Computed values

Compound	Space group	System	Theory	Result	experimental value
monoclinic Ga2B3	C2/m, monoclinic	-	DFT-r2SCAN	density 4.75 g/cm³; energy above competing phases 66 meV/atom; cohesive energy 4.78 eV/atom; states at Fermi level 0.11 per eV per atom	-
LaMg3InAs4	P63mc	-	r2SCAN+rVV10	density 4.46 g/cm³; energy above competing phases 32 meV/atom; cohesive energy 3.62 eV/atom	-
hexagonal NbFe2	P63/mmc, hexagonal	-	r2SCAN+rVV10	density 8.36 g/cm³; energy above competing phases 3 meV/atom; cohesive energy 5.57 eV/atom; states at Fermi level 0.91 per eV per atom	-
hexagonal Ba2MoN2	P-6, hexagonal	-	DFT-r2SCAN	density 4.90 g/cm³; energy above competing phases 247 meV/atom; cohesive energy 4.48 eV/atom	-
LaGaSiO5	P-1	no spin	DFT-r2SCAN	density 5.30 g/cm³; cohesive energy 6.19 eV/atom	-
rhombohedral Zr5C4Sb	R-3m, rhombohedral	-	DFT-r2SCAN	density 6.89 g/cm³; energy above competing phases 32 meV/atom; cohesive energy 7.09 eV/atom; states at Fermi level 0.36 per eV per atom	-
tetragonal Ti4Mn2InAl	P-4m2, tetragonal	-	DFT-r2SCAN	density 5.56 g/cm³; energy above competing phases 4 meV/atom; cohesive energy 4.21 eV/atom; states at Fermi level 0.08 per eV per atom	-
monoclinic Cs5Au5HgBi4	P2/m, monoclinic	-	DFT-r2SCAN	density 7.01 g/cm³; cohesive energy 2.40 eV/atom	-
hexagonal Nb3Mn3Si2B	P-62m, hexagonal	-	DFT-r2SCAN	density 7.05 g/cm³; energy above competing phases 50 meV/atom; cohesive energy 5.49 eV/atom; states at Fermi level 0.60 per eV per atom	-
hexagonal Ti6Cr6SnGe5	P-6, hexagonal	-	DFT-r2SCAN	density 6.39 g/cm³; energy above competing phases 72 meV/atom; cohesive energy 4.35 eV/atom; states at Fermi level 0.44 per eV per atom	-
monoclinic Ag2Zn2O3(O2)	C2, monoclinic	-	r2SCAN+rVV10	density 6.04 g/cm³; energy above competing phases 90 meV/atom; cohesive energy 3.40 eV/atom; states at Fermi level 0.18 per eV per atom	-
orthorhombic Pt2SnVSe6	Pmn21, orthorhombic	-	r2SCAN+rVV10	density 7.87 g/cm³; energy above competing phases 71 meV/atom; cohesive energy 4.24 eV/atom; states at Fermi level 0.29 per eV per atom	-
tetragonal Y2ScH6	I4/mmm, tetragonal	-	DFT-r2SCAN	density 3.91 g/cm³; energy above competing phases 17 meV/atom; cohesive energy 3.69 eV/atom; states at Fermi level 0.23 per eV per atom	-
sillimanite (Al2SiO5)	-	-	SCAN	density 3.26 g/cm³	density = 3.23 g/cm³ (sillimanite, mineral specific gravity)
Ti2Mn3Ga	P63/mmc	-	DFT-PBEsol	density 7.17 g/cm³; energy above competing phases 1 meV/atom; states at Fermi level 0.67 per eV per atom	-
hexagonal Nb2Mn3Al	P63/mmc, hexagonal	-	DFT-r2SCAN	density 7.07 g/cm³; energy above competing phases -16 meV/atom; cohesive energy 4.55 eV/atom; states at Fermi level 0.57 per eV per atom	-
monoclinic PtSi2O6	C2, monoclinic	-	DFT-r2SCAN	density 4.74 g/cm³; energy above competing phases 51 meV/atom; cohesive energy 5.73 eV/atom	-
orthorhombic Cu3PdO4	Pmmm, orthorhombic	-	r2SCAN+U	density 6.67 g/cm³; energy above competing phases 19 meV/atom	-
rhombohedral AlMo4N5	R3m, rhombohedral	-	DFT-r2SCAN	density 8.22 g/cm³; energy above competing phases 103 meV/atom; cohesive energy 5.66 eV/atom; states at Fermi level 0.30 per eV per atom	-
Co4MnO5	Imm2	-	r2SCAN+U	density 5.08 g/cm³; energy above competing phases 12 meV/atom	-
trigonal InSn36Si38Sb	P3, trigonal	NSP calculation	r2SCAN+rVV10	density 4.53 g/cm³; cohesive energy 4.05 eV/atom; states at Fermi level 0.007 per eV per atom	-
trigonal SrZn2N2	P-3m1, trigonal	-	DFT-r2SCAN	density 6.10 g/cm³; energy above competing phases -5 meV/atom; cohesive energy 3.29 eV/atom	-
monoclinic Sm4AsS3	C2/m, monoclinic	-	DFT-r2SCAN	density 6.79 g/cm³; energy above competing phases 1 meV/atom; states at Fermi level 0.39 per eV per atom	-
monoclinic AgGeSiTe4	P2/c, monoclinic	-	r2SCAN+rVV10	density 5.42 g/cm³; energy above competing phases 12 meV/atom; cohesive energy 3.21 eV/atom	-
monoclinic Ta7BiP	C2/m, monoclinic	-	r2SCAN+rVV10	density 14.51 g/cm³; energy above competing phases 112 meV/atom; cohesive energy 7.36 eV/atom; states at Fermi level 0.62 per eV per atom	-
Co2AlGe	P-6m2	-	DFT-r2SCAN	density 7.29 g/cm³; energy above competing phases 238 meV/atom; cohesive energy 4.31 eV/atom; states at Fermi level 0.37 per eV per atom	-
rhombohedral LiBa4MnWTeO12	R3m, rhombohedral	-	r2SCAN+U	density 6.62 g/cm³; energy above competing phases 24 meV/atom	-
MoMnCo2	Cmcm	-	DFT-r2SCAN	density 8.76 g/cm³; energy above competing phases 74 meV/atom; cohesive energy 4.62 eV/atom; states at Fermi level 0.41 per eV per atom	-
Cu5RuO4	P-1	-	DFT-r2SCAN	density 7.08 g/cm³; energy above competing phases 52 meV/atom; cohesive energy 4.33 eV/atom; states at Fermi level 0.25 per eV per atom	-
trigonal Ga3P4	P3, trigonal	-	r2SCAN+rVV10	density 3.99 g/cm³; energy above competing phases 48 meV/atom; cohesive energy 3.72 eV/atom	-
SrCu2Ni2F12	Pn-3	-	r2SCAN+U	density 4.25 g/cm³; energy above competing phases 6 meV/atom	-
orthorhombic FeRuSi	Pnma, orthorhombic	-	DFT-PBEsol	density 8.73 g/cm³; energy above competing phases 71 meV/atom; states at Fermi level 0.73 per eV per atom	-